Calculated properties

TiMn6Ge6 (#191)
functional: r2SCAN
magnetic moment: 1.00 Bohr magnetons per atom

Ti3NbSn2B4 (#187)
functional: PBE
magnetic moment: 0.00 Bohr magnetons per atom

LuTa2B4 (#71)
functional: PBE
magnetic moment: 0.00 Bohr magnetons per atom

LuMgBC2 (R3m)
functional: r2SCAN
magnetic moment: 0.00 Bohr magnetons per atom

Pd3Pb2S2 (#21)
functional: r2SCAN
magnetic moment: 0.00 Bohr magnetons per atom

NaBeSbF6 (P21)
functional: r2SCAN
magnetic moment: 0.00 Bohr magnetons per atom

LiMnVF6 (P42nm)
functional: r²SCAN+rVV10
magnetic moment: 0.00 Bohr magnetons per atom

RbHgF4 (#141)
functional: r2SCAN
magnetic moment: 0.00 Bohr magnetons per atom

Mg7Si2Sb2 (Cmm2)
functional: r²SCAN+rVV10
magnetic moment: 0.00 Bohr magnetons per atom

Fr2NaAcCl6 (Fm-3m)
functional: HSE06
magnetic moment: 0.00 Bohr magnetons per atom

NaSnO(AsO4) (#15)
functional: PBE
magnetic moment: 0.00 Bohr magnetons per atom

K2ZnI4 (#11)
functional: PBE
magnetic moment: 0.00 Bohr magnetons per atom